With r2SCAN+rVV10, we obtain for CrHfNSe2 in P321, no. 150 (remark: the magnetic order is undecided) a largest atom-resolved magnetic moment of 3.04 μB, a volume magnetization μ_0M of 0.40 T, a magnitude of the spin polarisation P at the Fermi energy of 87 % and an energy of the lowest non-ferromagnetic order relative to the ferromagnetic state of 0.0 meV per magnetic atom. Calculations on Ag2PbCdO4 in C2/m, no. 12 with r2SCAN yield a net spin moment of 0.00 μB/atom. With r2SCAN, we obtain for Rb2K4CdP2Te in P4/mmm a net spin moment of 0.00 μB/atom. With r2SCAN+rVV10, we obtain for La2ZnNiS6 in P2_1/c, no. 14 a largest atom-resolved magnetic moment of 1.36 μB, a volume magnetization μ_0M of 0.00 T and an energy of the lowest non-ferromagnetic order relative to the ferromagnetic state of -66.8 meV per magnetic atom. Calculations on Ti2Ga2N in R-3m with r2SCAN yield a theoretical density of 5.87 g/cm³, a decomposition energy ΔE_d (compound minus competing phases) of 54 meV/atom, an E_coh per atom of 5.00 eV atom⁻¹ and a D(E_F) of 0.48 per eV per atom. Calculations on SrHgSb2O7 in P4122 with G₀W₀@r2SCAN, before the exciton yield a computed G0W0 band gap without excitonic effects of 2.56 eV. Calculations on MgSi5 in P3, no. 143 with r2SCAN yield a net spin moment of 0.00 μB/atom. With r2SCAN, we obtain for the (10-11) surface plane of Sc3PtZn2 in P-3m1, no. 164 a γ_surf of 1.42 J/m². With the RPA on formation and cohesion (on r2SCAN's orbitals), we obtain for Sr2LaTaO6 in P2_1/c, no. 14 a formation energy from exact exchange plus RPA correlation (EXX+RPA) of -3.34 eV atom⁻¹. Calculations on the (211) surface plane of perovskite CaCoH3 with r2SCAN yield a γ_surf of 1.19 J/m². Calculations on Fe3TiN4 in I-42m, no. 121 with PBEsol yield an atomic volume of 9.7 Å³ per atom. Calculations on Pd3B2 in Pbcn, no. 60 with r2SCAN yield a theoretical density of 9.48 g/cm³, a decomposition energy ΔE_d (compound minus competing phases) of 147 meV/atom, an E_coh per atom of 5.04 eV atom⁻¹ and a D(E_F) of 0.23 per eV per atom. With HSE06, we obtain for rock-salt barium monoxide in Fm-3m, no. 225 a computed bandgap of 3.32 eV. In experiments on it, the band gap is 4.0 eV (rocksalt). With r2SCAN, we obtain for Mg2InO4 in P1, no. 1 an atomic volume of 11.3 Å³ per atom. With PBEsol+DMFT at 600 K with a fixed double counting, we obtain for marcasite manganese diantimonide (double counting: fixed, bands: pbesol, kelvin: 600) a relative DMFT spectral weight of the magnetic ions at the poorer gap edge (taken as 0 for no gap or a gap set by a wide band) of 0.00 % and a DMFT average long-lived local moment per Mn atom of 2.11 μB. With PBEsol, we obtain for the (112) surface plane of ScCoPdSn in P4/nmm, no. 129 a vacuum work function of 4.03 eV. Calculations on NiFe3O5F in C2, no. 5 with derived from the RPA on the spins' coupling (on r2SCAN+U's orbitals) yield an E_FM − E_AFM for the lowest antiparallel configuration (RPA) of 196 meV per magnetic atom. Calculations on MgInO2 in Pmmn, no. 59 with r2SCAN yield a computed direct gap E_g^dir of 1.75 eV. With r2SCAN, we obtain for TbFe4Si2 in Pnnm a formation energy from the elements of -0.39 eV atom⁻¹. Calculations on Al2MoO5 in P2_1/c, no. 14 with PET-MAD, harmonic, on a structure that the potential relaxed and DFT didn't yield a minimum optical mode frequency at Γ from a machine-learning force field (MLFF, imaginary modes negative) of 72 1/cm, a MLIP highest zone-center phonon frequency without the non-analytical correction of 866 1/cm, a minimum phonon frequency over cell-doubling q-points with a machine-learned interatomic potential (negative values denote imaginary frequencies) of 36 1/cm, a wavenumber of the largest imaginary mode from a machine-learned force field (written as negative, 0 if absent) of 0 1/cm, a phonon ω_max (MLIP) of 866 1/cm and a mean phonon frequency ⟨ω⟩ (MLIP) of 438 1/cm. Calculations on Sc3MgPtP5 in P6_3mc, no. 186 with r2SCAN+rVV10 yield a net spin moment of 0.00 μB/atom. Calculations on the (010) surface plane of MnCoB in Pnma, no. 62 with r2SCAN yield a vacuum work function of 4.12 eV. Calculations on Sr2MnOS3 in Cmc2_1, no. 36 with r2SCAN yield a theoretical density of 3.45 g/cm³, a decomposition energy ΔE_d (compound minus competing phases) of 360 meV/atom and an E_coh per atom of 4.36 eV atom⁻¹. With HSE06, we obtain for Cs2Fe2HfO3(PO4)2 in R32, no. 155 an atomic volume of 16.5 Å³ per atom.